Calculated properties

compound  symmetry  functional  remark  result
MoCrIr<sub>6</sub>  P4/mmm  MS-PBEl  -  net magnetization 0.3 μ_B/atom
PbSn2HgSe4  Cmmm  PBEsol  doubtful  density of states within about 0.4 eV of the Fermi energy 0.232 states/eV per atom
Ti<sub>3</sub>SiO  Pm-3m  HSE06  -  density of states within about 0.2 eV of the Fermi energy 0.540 states/eV per atom
Mg3ScTe4  Cmmm  OFR2  -  density of states within about 0.2 eV of the Fermi energy 0.532 states/eV per atom